compound	space group	system	method	remark	result	experimental value
Cu9Ni	P-6m2, #187	ε_[11-20] = -1%, uniaxial	MACE-MPA-0 (machine-learned potential)	-	energy relative to the unstrained cell 0.531 meV/atom; uniaxial stress, positive in tension -1.465 GPa	-
YLF	R-3m, #166	-	PET-MAD-S 1.6 (machine-learned potential)	-	elastic constant C44 31.65 GPa	-
CNb2S2	-	freestanding sheet, uniaxial strain of +2% parallel to the shortest primitive vector	r²SCAN	-	work function 5.73 eV	-
Ti	Fm-3m	-	PBEsol	-	density 4.758 g/cm³; mean distance to the nearest neighbour 2.869 Å; lattice constant a 4.058 Å; shortest distance from Ti to another atom 2.869 Å	Ti (fcc, Fm-3m): a = 4.116 Å (film, nanostructure, nanocrystalline, ECR plasma sputtered on NaCl, X-ray and electron diffraction); Ti (α, hcp, P63/mmc): density 4.51 g/cm³ (293 K)
B2 MoW	Pm-3m, #221	-	PET-OMat-S (machine-learned potential)	-	longitudinal speed of sound in a polycrystal 5.568 km/s; transverse speed of sound in a polycrystal 3.032 km/s; elastic Debye temperature 399.8 K	-
K2PPb2Sb	P3m1, #156	-	PBEsol	doubtful: the gap is so narrow that the bands may be inverted	hole mass (harmonic mean over directions) 0.232 m_e	-
corundum-type indium oxide	-	-	LDA	-	computed band gap 1.08 eV	band gap 3.0 eV (corundum type, approximate)
α-tin monoxide	-	-	LDA	-	lowest optical phonon at the zone centre (negative if imaginary) 114.3 cm⁻¹	-
In4SSeTe2	P3m1, #156	[0001], [1-100] shear strain component = +4.5%	revPBE+D3(BJ)	-	computed smallest direct gap 0.216 eV	-
Mo7N8W	Cm, #8	-	PBE	-	lattice constant a 9.968 Å; lattice constant b 5.735 Å; lattice constant c 5.667 Å; density 9.918 g/cm³; mean distance to the nearest neighbour 2.153 Å; β of the conventional cell 90.03 °	-
AuS2Tl	P3m1, #156	-	PBE+D3(BJ)	-	density of states within about 0.2 eV of the Fermi level 0.356 states/eV per atom; mean Fermi velocity 3.028 10⁵ m/s	-
Cs6OCl4	R-3c	+1.6% uniaxial strain along [11-20]	PBE	-	computed smallest direct gap 2.305 eV	-
mercuric sulfate	F-43m, #216	-	SevenNet-0 (machine-learned potential)	without LO-TO splitting	top optical phonon 1020 cm⁻¹	-
HfSSe	-	freestanding sheet	LDA	without LO-TO splitting	top optical phonon 314 cm⁻¹	-
MnNi2Zn	Pmmm	-	PBE	-	net moment 1.08 μB per atom	-
Ge3Ni3PdSi	Pm, #6	-	MACE-MPA-0 (machine-learned potential)	-	shear modulus (Hill average) 54.31 GPa; Young's modulus (Hill average) 143.2 GPa; Poisson's ratio (Hill average) 0.319; longitudinal speed of sound in a polycrystal 5.093 km/s; transverse speed of sound in a polycrystal 2.628 km/s; elastic Debye temperature 363.9 K	-